{"formula": "RuAl", "sg": "Pm-3m", "case": "Ge migration by the vacancy mechanism, on Al's site, paired with a vacancy of Al, rich limits set by the pure elements or spontaneous vacancies, ignoring other compounds", "xc": "optB86b-vdW on r2SCAN geometries", "remark": "the same calculation in r2SCAN missed its lab check; a structure wasn't relaxed in its final electronic state; an upper bound; the vacancy wasn't relaxed in its final electronic state; diffusion in real samples may be far faster", "diffusion activation energy at the equilibrium vacancy concentration under Ru-rich conditions [eV]": 5.33, "diffusion activation energy at the equilibrium vacancy concentration under Al-rich conditions [eV]": 6.58}
{"formula": "titanium(III) nitride", "sg": "#225", "case": "vacancy-mediated titanium self-diffusion, self-diffusion, rich conditions limited only by precipitation of the pure elements or spontaneous vacancies, not by secondary compounds", "xc": "RPBE on r2SCAN geometries", "remark": "the same calculation in r2SCAN missed its lab check; diffusion in real samples may be far faster", "diffusion activation energy at the equilibrium vacancy concentration under Ti-rich conditions [eV]": 5.29, "diffusion activation energy at the equilibrium vacancy concentration under N-rich conditions [eV]": 3.53}
{"formula": "TaN", "sg": "P-6m2", "case": "Cu migration by the vacancy mechanism, on N's site, paired with a vacancy of N, rich limits set by the pure elements or spontaneous vacancies, ignoring other compounds", "xc": "PBEsol on r2SCAN geometries", "remark": "the same calculation in r2SCAN missed its lab check; may not be converged with the cell's size; diffusion in real samples may be far faster", "diffusion activation energy at the equilibrium vacancy concentration under Ta-rich conditions [eV]": 4.53, "diffusion activation energy at the equilibrium vacancy concentration under N-rich conditions [eV]": 7.20}
{"formula": "dimolybdenum nitride", "sg": "#141", "case": "vacancy-assisted silver migration, Mo-substitutional, in a pair with V_Mo, rich limits at Δμi = 0 or zero vacancy formation energy, whichever is reached first, without other compounds", "xc": "DFT (r2SCAN)", "remark": "this method missed its lab check; the host's order may not be its lowest; the perfect host can distort, which makes this less sure; may not be converged with the cell's size; diffusion in real samples may be far faster", "diffusion activation energy at the equilibrium vacancy concentration under Mo-rich conditions [eV]": 3.16, "diffusion activation energy at the equilibrium vacancy concentration under N-rich conditions [eV]": 3.14}
{"formula": "Os", "sg": "P63/mmc", "case": "Mo migration by the vacancy mechanism, on Os's site, paired with a vacancy of Os", "xc": "PBEsol on r2SCAN geometries", "remark": "the same calculation in r2SCAN missed its lab check on differences between solutes", "activation energy for diffusion including vacancy formation, thermal equilibrium vacancies [eV]": 6.73, "Ea for diffusion at constant cv [eV]": 3.25}
{"formula": "VN", "sg": "P-6m2", "case": "V migration by the vacancy mechanism, self-diffusion, rich limits set by the pure elements or spontaneous vacancies, ignoring other compounds", "xc": "optB86b-vdW on r2SCAN geometries", "remark": "the same calculation in r2SCAN missed its lab check; diffusion in real samples may be far faster", "diffusion activation energy at the equilibrium vacancy concentration under V-rich conditions [eV]": 7.37, "diffusion activation energy at the equilibrium vacancy concentration under N-rich conditions [eV]": 4.63}
{"formula": "titanium trialuminide", "sg": "#139", "case": "vacancy-assisted nickel migration, Al-substitutional, in a pair with V_Al, rich limits at Δμi = 0 or zero vacancy formation energy, whichever is reached first, without other compounds", "xc": "DFT (r2SCAN)", "remark": "this method missed its lab check; diffusion in real samples may be far faster", "diffusion activation energy at the equilibrium vacancy concentration under Ti-rich conditions [eV]": 3.10, "diffusion activation energy at the equilibrium vacancy concentration under Al-rich conditions [eV]": 3.67}
{"formula": "titanium disilicide", "sg": "#70", "case": "vacancy-assisted iron migration, substitutional on the Ti site, paired with a Ti vacancy, a < b < c setting, chemical potentials limited by the elemental phases or spontaneous vacancy formation, competing compounds neglected", "xc": "optB86b-vdW on r2SCAN geometries", "remark": "the same calculation in r2SCAN missed its lab check; an upper bound; a lower path may be missing; diffusion in real samples may be far faster", "diffusion activation energy at the equilibrium vacancy concentration under Ti-rich conditions [eV]": 7.31, "diffusion activation energy at the equilibrium vacancy concentration under Si-rich conditions [eV]": 5.66}
{"formula": "moly disilicide", "sg": "#139", "case": "vacancy-assisted tantalum migration, Mo-substitutional, in a pair with V_Mo, rich limits at Δμi = 0 or zero vacancy formation energy, whichever is reached first, without other compounds", "xc": "DFT (r2SCAN)", "remark": "this method missed its lab check; may not be converged with the cell's size; a structure wasn't relaxed in its final electronic state; an upper bound; diffusion in real samples may be far faster", "diffusion activation energy at the equilibrium vacancy concentration under Mo-rich conditions [eV]": 10.36, "diffusion activation energy at the equilibrium vacancy concentration under Si-rich conditions [eV]": 8.95}
{"formula": "columbium", "sg": "#229", "case": "vacancy-assisted cobalt migration, on the Nb sublattice, in a pair with one Nb vacancy", "xc": "PBEsol on r2SCAN geometries", "remark": "the same calculation in r2SCAN missed its lab check on differences between solutes", "activation energy for diffusion including vacancy formation, thermal equilibrium vacancies [eV]": 4.15, "Ea for diffusion at constant cv [eV]": 1.29}
{"formula": "cobalt disilicide", "sg": "#225", "case": "vacancy-assisted magnesium migration, Si-substitutional, in a pair with V_Si, rich limits at Δμi = 0 or zero vacancy formation energy, whichever is reached first, without other compounds", "xc": "DFT (r2SCAN)", "remark": "this method missed its lab check; an upper bound; diffusion in real samples may be far faster", "diffusion activation energy at the equilibrium vacancy concentration under Co-rich conditions [eV]": 3.33, "diffusion activation energy at the equilibrium vacancy concentration under Si-rich conditions [eV]": 3.94}
{"formula": "Ti", "sg": "P63/mmc", "case": "Ti migration by the vacancy mechanism, self-diffusion", "xc": "RPBE on r2SCAN geometries", "activation energy for diffusion including vacancy formation, thermal equilibrium vacancies [eV]": 2.65}
{"formula": "HfN", "sg": "Fm-3m", "case": "Mn migration by the vacancy mechanism, on N's site, paired with a vacancy of N, rich limits set by the pure elements or spontaneous vacancies, ignoring other compounds", "xc": "PBEsol on r2SCAN geometries", "remark": "the same calculation in r2SCAN missed its lab check; diffusion in real samples may be far faster", "diffusion activation energy at the equilibrium vacancy concentration under Hf-rich conditions [eV]": 2.32, "diffusion activation energy at the equilibrium vacancy concentration under N-rich conditions [eV]": 4.22}
{"formula": "TaSi2", "sg": "P6222", "case": "Ni migration by the vacancy mechanism, on Ta's site, paired with a vacancy of Ta, rich limits set by the pure elements or spontaneous vacancies, ignoring other compounds", "xc": "RPBE on r2SCAN geometries", "remark": "the same calculation in r2SCAN missed its lab check; an upper bound; diffusion in real samples may be far faster", "diffusion activation energy at the equilibrium vacancy concentration under Ta-rich conditions [eV]": 7.83, "diffusion activation energy at the equilibrium vacancy concentration under Si-rich conditions [eV]": 6.50}
{"formula": "Ti2AlN", "sg": "P63/mmc", "case": "Si migration by the vacancy mechanism, on Al's site, paired with a vacancy of Al", "xc": "RPBE on r2SCAN geometries", "remark": "the same calculation in r2SCAN missed its lab check; diffusion in real samples may be far faster", "activation energy for diffusion including the vacancy formation energy relative to bulk aluminum [eV]": 3.55}
{"formula": "tungsten silicide", "sg": "#139", "case": "vacancy-assisted ruthenium migration, W-substitutional, in a pair with V_W, rich limits at Δμi = 0 or zero vacancy formation energy, whichever is reached first, without other compounds", "xc": "PBEsol on r2SCAN geometries", "remark": "the same calculation in r2SCAN missed its lab check; may not be converged with the cell's size; an upper bound; diffusion in real samples may be far faster", "diffusion activation energy at the equilibrium vacancy concentration under W-rich conditions [eV]": 9.71, "diffusion activation energy at the equilibrium vacancy concentration under Si-rich conditions [eV]": 8.37}